Calculated properties

compound & symmetry & case & method & result & expt. \\
\hline
monoclinic Nd(CO3)2 & C2/c, #15 & (1 1 -1)-oriented surface & DFT-r2SCAN & surface formation energy 0.31 J/m² & - \\
monoclinic RbTlS3 & P21, #4 & - & r2SCAN+rVV10 & bulk elastic modulus 17 GPa & - \\
trigonal TiCoNi2Sb4 & P3m1, #156 & - & r2SCAN+rVV10 & calculated density 7.95 g cm⁻³; formation energy with respect to competing phases 50 meV/atom; E_coh 4.21 eV/atom; D(E_F) 0.36 per eV per atom & - \\
trigonal Te & P3121, #152 & - & DFT-HSE06 & calculated min. direct gap 0.63 eV & band gap = 0.34 eV (300 K) \\
Au3IrOF4 & P-1 & - & DFT-r2SCAN & calculated density 10.53 g cm⁻³; formation energy with respect to competing phases 25 meV/atom; E_coh 3.58 eV/atom; D(E_F) 0.20 per eV per atom & - \\
rhombohedral SrZn2O(TeO3)2 & R32, #155 & - & DFT-HSE06 & calculated bandgap 3.81 eV & - \\
hexagonal MoF4 & P63/m, #176 & - & r2SCAN+U+rVV10 & V/N 15.2 A^3/atom & - \\
Th2Mn3Al & R-3m & (11-20) surface & DFT-r2SCAN & surface formation energy 1.49 J/m² & - \\
triclinic Cu2FeAlO5 & P-1, #2 & - & r2SCAN+U & formation energy per atom -1.74 eV/atom & - \\
monoclinic Te2S6 & P21/c, #14 & - & r2SCAN+rVV10 & bulk elastic modulus 10 GPa & - \\
triclinic Cu2SeO6 & P-1, #2 & - & r2SCAN+U & formation energy per atom -0.68 eV/atom & - \\
Cu2CdSiS4 & I-42m & - & r2SCAN+rVV10 & G 31 GPa; Young's modulus of elasticity 82 GPa & - \\
tetragonal LiInTe2 & P-4m2, #115 & - & DFT-HSE06 & calculated bandgap 1.69 eV & LiInTe2 (tetragonal, I-42d): band gap = 1.5 eV (direct) \\
triclinic BaHg2(AsO4)2 & P-1, #2 & - & DFT-HSE06 & calculated bandgap 2.57 eV & - \\
orthorhombic LiInTh2N4 & Cmmm, #65 & - & DFT-r2SCAN & magnetic moment 0.00 μB/atom & - \\
rhombohedral SrZrAs2 & R-3m, #166 & - & DFT-r2SCAN & magnetic moment 0.00 μB/atom & - \\
orthorhombic Cs2KOsO6 & Fmm2, #42 & - & DFT-HSE06 & calculated bandgap 2.73 eV & - \\
triclinic SmAlSF4 & P-1, #2 & - & r2SCAN+rVV10 & calculated density 4.66 g cm⁻³; formation energy with respect to competing phases 132 meV/atom & - \\
orthorhombic SrMo2O7 & Cmc21, #36 & - & DFT-r2SCAN & V/N 13.5 A^3/atom & - \\
orthorhombic Li3BaCuTe3 & Pmm2, #25 & (1 0 0)-oriented surface & r2SCAN+rVV10 & surface formation energy 0.50 J/m² & - \\
cubic ordered Zr0.5Ti0.5Mn2 & F-43m, #216 & (3 3 1)-oriented surface & DFT-PBEsol & surface formation energy 3.05 J/m² & - \\
half-Heusler YNiSb & - & - & HSEsol & magnetic moment 0.00 μB/atom & - \\
cubic TiW2Fe & Fm-3m, #225 & (1 1 0)-oriented surface & DFT-r2SCAN & WF 4.65 eV & - \\
YCrRu & Imma & - & DFT-r2SCAN & formation energy per atom -0.11 eV/atom & - \\